Task: estimate the SCAN+rVV10 result for Th2NAsO (P3m1) (+0.5% biaxial strain in the (0001) plane).
Answer: strain energy 0.703 meV atom⁻¹ and half-trace of the in-plane stress tensor (compression negative) 1.239 GPa

Q: What does DFT-PBEsol give for Ba2Sr2ZnAu (No. 115)?
A: The N(E) within ~0.4 eV of E_F is 1.147 states/eV per atom, the highest Γ-point phonon frequency of the simulation cell is 106.8 cm-1 and the alloy formation enthalpy from the P4/mmm parent compounds Sr4ZnAu and Ba4ZnAu is 0.451 meV atom⁻¹.

Task: estimate the DFT (r2SCAN) result for ZnPb3Te4 (No. 215).
Answer: ρ_calc 5.844 g/cm³, mean nearest-neighbour (NN) spacing 2.860 Å, a 6.981 Å, mean nearest-neighbour (NN) distance of zinc for a coordination number of 4 2.685 Å and mean nearest-neighbour (NN) distance of lead for a coordination number of 4 3.152 Å

Q: What does DFT (r2SCAN) give for Sr3Ti2GeO9 (No. 164) (remark: doubtful)?
A: The directionally averaged hole effective mass (harmonic mean) is 1.114 m₀.

Q: What does DFT (r2SCAN) give for In3SbTe2 (indium antimony telluride) (No. 139)?
A: The N(E) within ~0.2 eV of E_F is 0.323 states/eV per atom.

Task: estimate the rVV10 result for Sn2SiGeSe8 (P-1) (remark: doubtful: it relaxed to a cell whose proportions differ from the given one's by over 8%).
Answer: formation energy per atom -0.20 eV/atom

Task: estimate the WC result for Au2HgSiS4 (No. 121).
Answer: formation energy per atom -0.20 eV/atom

Task: estimate the evGW0@PBEsol result for RbLiWO4 (No. 82).
Answer: calculated lowest direct band-gap energy E_dir 7.173 eV

Q: What does r2SCAN+SOC give for ScIr2Pb (Fm-3m)?
A: The N(E) within ~0.2 eV of E_F is 0.386 states/eV per atom, the highest spin magnetic moment among all atomic sites is 0.508 μB and the largest absolute orbital contribution to an atom's magnetic moment is 0.067 μB.

Task: estimate the GFN1-xTB (tight binding) result for Nb (niobium metal) (No. 70) (remark: doubtful: it relaxed to a cell whose proportions differ from the given one's by over 8%).
Answer: lowest Γ-point phonon frequency excluding acoustic modes (imaginary reported as negative) 57.24 cm-1

Task: estimate the HISS result for ordered Sn0.25Ge0.5Si0.25S2 (No. 81).
Answer: calculated lowest direct band-gap energy E_dir 4.318 eV

Q: What does DFT (r2SCAN) give for BaC2 (barium acetylide) (No. 15) (remark: doubtful: the cell isn't fully relaxed)?
A: The average volume per atom is 23.5 Å3/atom.

Q: What does hybrid DFT (HSE06) give for Zr4GaN3 (No. 221)?
A: The formation energy per atom is -1.05 eV/atom.

Task: estimate the DFT (r2SCAN) result for NaYRuH6 (No. 216) ((111)-plane biaxial strain: -2.4%, cell clamped out of plane).
Answer: lowest Γ-point phonon frequency excluding acoustic modes (imaginary reported as negative) 178.1 cm-1, ⟨ε_∞⟩ 4.993, polarization-averaged long-wavelength refractive index 2.235 and birefringence (n_e − n_o) -0.003

Q: What does DFT (r2SCAN) give for Ga5N2As3 (No. 160) (at p = 6 GPa)?
A: The calculated band gap E_g is 0.00 eV.

Q: What does DFT (LDA) give for CsMgAs (P4/nmm)?
A: The lowest Γ-point phonon frequency excluding acoustic modes (imaginary reported as negative) is 61.31 cm-1.